Computed values

## Zr-Mo-Au compound Zr$_{2}$MoAu [P4/mmm], (110) surface plane, t$_{film}$ = 4.8 Å
optB88-vdW results
remark: doubtful
mean density of states in a window of roughly ±0.2 eV centred on E$_{F}$: 0.820 states/eV per atom

## Ta-Au compound TaAu$_{5}$ [P$\bar{6}$2m], (10$\bar{1}$0) surface plane, t$_{film}$ = 12.8 Å
r²SCAN results
work function: 5.18 eV

## Eu$_{2}$CN$_{2}$Cl$_{2}$ [C2/m], (100) surface plane, t$_{film}$ = 9.4 Å
PET-OMat-S (machine-learned potential) results
surface formation energy: 0.57 J m-2

## lithium lanthanum iron oxide (LiLa$_{2}$FeO$_{6}$) [R$\bar{3}$], W substituting for Fe, 1/4 substitution
r²SCAN results
remark: not the ground state
net spin magnetisation per cell: 8 μ_B

## GaBP$_{2}$ [P3m1], (11$\bar{2}$0) surface plane, t$_{film}$ = 3.5 Å
HSE06 results
conduction band minimum below the vacuum level: 3.88 eV

## YB6 [Pm-3m], Sb substituting for Y, 1 in 8
HSE06 results
substitution energy: 7.27 eV

## Ca$_{6}$SnSiNF [F$\bar{4}$3m]
HSE06 results
mass per unit volume: 3.064 g/cm3
average nearest-neighbor distance ⟨d$_{NN}$⟩: 2.574 Å
lattice parameter a: 9.694 Å
average distance from Sn to its 12 nearest neighbors: 3.429 Å
average distance from Si to its 12 nearest neighbors: 3.429 Å

## calcium ruthenium rhodium carbide (CaRuRhC$_{2}$) [I$\bar{4}$m2], (100) surface plane, t$_{film}$ = 11.1 Å
PBEsol results
surface formation energy: 1.62 J m-2

## CuO2Br [R-3m], (11-20) surface, 6.3 Å film
LDA results
total magnetic moment per atom: 0.00 Bohr magnetons per atom

## hexagonal GeO$_{2}$, Ni substituting for Ge, with 16.7% nickel
LDA results
net spin magnetisation per cell: 4 μ_B
maximum spin magnetic moment on a single atom: 1.989 μ_B

## Ta-Ag-Au compound Ta$_{16}$AgAu [C2/m]
PBEsol results
polycrystalline longitudinal elastic wave velocity v$_{l}$: 4.220 km s⁻¹
transverse sound velocity v$_{t}$ of the polycrystalline aggregate: 2.036 km s⁻¹
Debye temperature from elastic wave velocities: 262.2 K

## GaAlAsSb [Pmm2], (100) surface plane, t$_{film}$ = 14.6 Å
HSE06 results
calculated smallest valence-to-conduction band gap at the same k-point: 1.238 eV

## Y-Pd-Al compound YPd$_{4}$Al$_{3}$ [R$\bar{3}$m], Ge substituting for Al (7-fold site), 1/12 substitution
PBEsol results
mean density of states in a window of roughly ±0.4 eV centred on E$_{F}$: 0.413 states/eV per atom

## BaZrSiO$_{5}$ [C2/c], neutral interstitial H atom, 32-atom supercell
DD-RSH-CAM results
calculated widest band gap in the vicinity of the Fermi level: 5.261 eV
calculated energy of the lowest unoccupied state relative to the highest occupied state: 5.261 eV
net spin magnetisation per cell: 1 μ_B

## Cs$_{4}$RbCuO$_{2}$Se [P4/mmm], K substituting for Rb, 1/4 substitution
PBEsol results
calculated widest band gap in the vicinity of the Fermi level: 0.776 eV
calculated energy of the lowest unoccupied state relative to the highest occupied state: 0.776 eV

## barium indium oxide (Ba$_{2}$In$_{2}$O$_{5}$) [C2/m]
MACE-MPA-0+D3(BJ) (machine-learned potential) results
lowest zone-centre optic mode frequency (negative when imaginary): 81.94 cm^-1